Crystal  Symmetry  Case  Functional  Remark  Result
α-quartz SiO2  P3221  magnesium–copper complex (Mg_Si–Cu_i), charge +2, spin 3/2, about C1 symmetry, nucleus: Mg with 4 O at 1.91 to 1.95 Å, part of the defect, 1.95 Å from the atom with the most spin  PBEsol on HSE06 geometries  the sign means little, as η is near 1  C_Q(²⁵Mg) -6.71 MHz
HfSiO4  I41/amd  Fe migration by the interstitial mechanism, path: the lowest for long-range travel along one line, charge 0  DFT-HSE06  not checked against measurements  barrier height for migration 0.40 eV; volume of migration, defined as +∂E_m/∂p 1.5 Å^3
amorphous indium-gallium oxide (2:1 In:Ga)  -  O atom (bonded to 3 In; 2.92 Å from the defect) at interstitial H (charge +1; as a hydroxyl; nearest metals Ga at 2.5 Å, In at 2.7 Å, In at 2.8 Å, Ga at 3.1 Å and In at 3.1 Å)  DFT-r2SCAN  not checked against measurements; a learned potential made the glass; includes a lasting rearrangement of the glass; without the cell's charged background, about 0.2 eV higher per unit of positive charge; with the core hole its sign may differ  initial-state oxygen 1s core-electron binding energy minus its mean value in the film without defects -0.13 eV; change in the atom's initial-state O 1s binding energy on introducing the defect -0.01 eV
isolated W adatom at the B-type step (triangular microfacet) on Cu(111)  -  -  RPBE  the same calculation in r2SCAN+rVV10 missed its lab check on barriers; the adatom is metastable, as it's lower once it enters or rearranges the surface; functionals disagree on its spin  activation energy for adatom hopping on the upper terrace 0.029 eV; hop barrier for an adatom attached at the step's foot, moving along the step 0.275 eV; descent saddle-point energy for the hop mechanism, relative to the upper-edge adsorption site 0.682 eV; additional step-edge barrier for hopping down, taken as descent saddle energy minus terrace saddle energy 0.601 eV; activation energy for step descent via the exchange mechanism, starting at the upper edge 0.001 eV; ES barrier for descent by exchange, E_saddle(step) − E_saddle(terrace) -0.080 eV
substitutional Zn on the Al site at the Σ3 (112)[1-10] symmetric tilt grain boundary of CsCl-type RhAl  -  0.87 nm² per solute atom  DFT-r2SCAN  not checked against measurements  ΔW_sep per solute atom (Rice-Wang), solute at the most stable site of either fracture surface, negative for embrittlement -0.02 eV; segregation-induced change in ideal work of fracture per unit area, solute at its most stable site on either fracture surface 0.00 J/m²; fracture-surface segregation energy, lowest over the sites of both surfaces, relative to substitutional solute in bulk RhAl (negative = attractive) -0.03 eV
wet-etch step in which H3PO4 and H3O⁺ in water jointly break the Si-N bond of the SiCN cluster model Si(CH3)(OH)2-NHSiH3  -  associative reaction path, 1 M etchant as a preformed complex, 3 added explicit waters  LC-ωPBE-D3(BJ)/SMD//B3LYP-D4  this method missed its lab check; the change with temperature is unreliable; ωB97M-V's Si-N barriers are far below those from measured etch rates  log10 of the Eyring rate constant per bond (s⁻¹) at 80 °C and 1 M preassociated etchant 5.0; log10 of the Eyring rate constant per bond (s⁻¹) at 160 °C and 1 M preassociated etchant 4.2
N-doped Au Σ5 (310)[001] symmetric tilt grain boundary (fcc)  -  0.54 nm² per solute atom  DFT-PBEsol  the same calculation in r2SCAN missed its lab check  segregation energy at the most stable site, relative to an interstitial site in bulk Au (negative = favorable segregation) -0.86 eV
shorted parallel-plate capacitor made of (0001)-oriented WZ Al0.67Sc0.33N and (111)-oriented, titanium-terminated TiN electrodes  -  8 cation planes thick, ordered alloy with zigzag chains of the rarer cation, rock-salt TiN strained to fit the film, abrupt single-domain model, with Al in place of all the outermost cations at its top interface, at the bottom electrode  r2SCAN+rVV10  this method missed its lab check; the electrode is strained by up to 5.6%; includes any change in the interface's bonding  Φ_n(P away from electrode) − Φ_n(P toward electrode) -1.21 eV; effective screening length of the metal–ferroelectric interface -0.046 Å